Computed values

caesium trifluoromethoxide (CsCOF3) (P21/c, No. 14) / HSE06+D3 / net spin moment: 0.00 Bohr magnetons per atom
AlYGeO5 (Pbam, No. 55) / DFT-HSE06 / net spin moment: 0.00 Bohr magnetons per atom
lead oxymolybdate (Pb2MoO5) (C2/m, No. 12) / DFT-HSE06 / net spin moment: 0.00 Bohr magnetons per atom
magnesium scandium selenide spinel / r2SCAN+rVV10 / net spin moment: 0.00 Bohr magnetons per atom
GaCu5Pd2 (P4/mmm, No. 123) / DFT-r2SCAN / net spin moment: 0.00 Bohr magnetons per atom
SrBiSe2F (P21/m) / r2SCAN+rVV10 / net spin moment: 0.00 Bohr magnetons per atom
HgSr3N (Pm-3m, No. 221) / DFT-r2SCAN / net spin moment: 0.00 Bohr magnetons per atom
Cu2BaSe2 (Pnma, No. 62) / r2SCAN+rVV10 / net spin moment: 0.00 Bohr magnetons per atom
2H-NbLiS2 (P63/mmc, No. 194) / DFT-HSE06 / net spin moment: 0.00 Bohr magnetons per atom
Zn2Hg2TeS3 (C2, No. 5) / r2SCAN+rVV10 / net spin moment: 0.00 Bohr magnetons per atom
Al8Sr3 (Immm, No. 71) / DFT-r2SCAN / net spin moment: 0.00 Bohr magnetons per atom
fersmite (calcium metaniobate) / DFT-r2SCAN / net spin moment: 0.00 Bohr magnetons per atom
W4ZrO12 (I4/mmm, No. 139) / r2SCAN+rVV10 / net spin moment: 0.00 Bohr magnetons per atom
Ga3NiY4 (Pmm2, No. 25) / DFT-r2SCAN / net spin moment: 0.04 Bohr magnetons per atom
osmium sesquisilicide (Os2Si3) (Pbcn, No. 60) / DFT-r2SCAN / net spin moment: 0.00 Bohr magnetons per atom
Co2Y3B2N3 (I4/mmm, No. 139) / DFT-r2SCAN (remark: the magnetic order is undecided) / net spin moment: 0.02 Bohr magnetons per atom
CrHfSi (Pnma, No. 62) / DFT-r2SCAN / net spin moment: 0.00 Bohr magnetons per atom
orthorhombic lanthanum orthotantalate / r2SCAN+rVV10 / net spin moment: 0.00 Bohr magnetons per atom
Cu4Dy4K2S9 (C2/m, No. 12) / r2SCAN+rVV10 (remark: 4f moments left out) / net spin moment: 0.00 Bohr magnetons per atom
Ca4MnTiO8 (P-1) / r2SCAN+U / net spin moment: 0.00 Bohr magnetons per atom
Pd2MgSi (Cmcm, No. 63) / r2SCAN+rVV10 / net spin moment: 0.00 Bohr magnetons per atom
Ta2Zn3O8 (C2/c, No. 15) / DFT-PBEsol / net spin moment: 0.00 Bohr magnetons per atom
Bi2Zr (Pnnm, No. 58) / r2SCAN+rVV10 / net spin moment: 0.00 Bohr magnetons per atom
MgZnTeS (P3m1) / r2SCAN+rVV10 / net spin moment: 0.00 Bohr magnetons per atom